Simulation summary

A fluorine dopant on an oxygen site neighboring hydrogen in an interstitial position in monoclinic HfO₂ (O site type: 3 × Hf at mean 2.08 Å, spin polarization 1 μB at q = -1 and 0 μB at q = -2, metastable minimum used for q = -2) was studied in HISS (remark: one charge is never the lowest (negative U)), where its ΔQ (-1/-2) equals 2.52 amu^½ Å and its largest single-atom relaxation between charge states -1 and -2 equals 0.16 Å.
An oxygen-site vacancy neighboring hydrogen in an interstitial position in monoclinic InGaZnO₄ in P2/m (with an ordered cation distribution, O site with local environment 1 Ga + 3 In, mean neighbour distance 2.15 Å, net spin moment 0 μB when the charge is +3 and 1 μB when it is +2, in a metastable geometry when it is +2) was studied in DD-r2SCAN (remark: one charge is never the lowest (negative U); the pair isn't bound at some charges; an unsure charge correction), where its ΔQ (+3/+2) equals 3.77 amu^½ Å and its largest single-atom relaxation between charge states +3 and +2 equals 0.20 Å.